Formula & Theory & Remark & Result \\
\hline
HF/HCOOH at 280 °C and 15000 Pa & our DFT code (PBE-D3) & the pressure is the additive's, beside 1,000 Pa of HF & helper-mediated fraction of the overall rate on nitride 0.92; additive-assisted transition-state energy on oxide 0.03 eV; log₁₀ of the nitride etch rate (ER) in nanometers per minute 0.75; log10 selectivity towards nitride 3.72 \\
HF with CC(F)(F)C(=O)O, 145 °C, 3000 Pa & B3LYP-D3(BJ) saddle energies with OrbMol vibrations in Eyring rates & the pressure is the additive's, beside 1,000 Pa of HF & helper-mediated fraction of the overall rate on nitride 0.98; log₁₀ of the nitride etch rate (ER) in nanometers per minute -1.21; log10 selectivity towards nitride 7.10 \\
HF with O=C(O)C(F)(F)Cl, 170 °C, 15000 Pa & PySCF (B3LYP, small basis) & the pressure is the additive's, beside 1,000 Pa of HF & helper-mediated fraction of the overall rate on nitride 0.99; additive-assisted transition-state energy on oxide 0.07 eV; log₁₀ of the nitride etch rate (ER) in nanometers per minute -0.73; log10 selectivity towards nitride 4.73 \\
HF with O=C(O)C(F)(F)C(F)(F)F, 225 °C, 1000 Pa & B3LYP-D3(BJ) saddle energies with OrbMol vibrations in Eyring rates & the pressure is the additive's, beside 1,000 Pa of HF & helper-mediated fraction of the overall rate on nitride 0.88; log10 selectivity towards nitride 4.12 \\